Boltzmann equation in PET-OMat, on a structure that the potential relaxed and DFT didn't run on ZnNi3O4 (space group Pm-3m), temperature: 300 finished: MLIP-BTE fraction of phonon thermal conductivity arising from intermode tunneling at room temperature = 2.05 %, relative contribution of four-phonon processes to the scattering of heat-carrying modes at room temperature, from the Boltzmann transport equation with a machine-learned potential = 10.0 %, Λ50 at room temperature (phonon BTE, MLIP) = 289.4 nm, κL along a at room temperature (MLIP, BTE) = 23.10 W/(m·K), lattice thermal conductivity along the b axis at room temperature from the Boltzmann transport equation with a machine-learning potential = 23.10 W/(m·K), c-axis phonon thermal conductivity κph at room temperature (Boltzmann transport equation, MLFF) = 23.10 W/(m·K)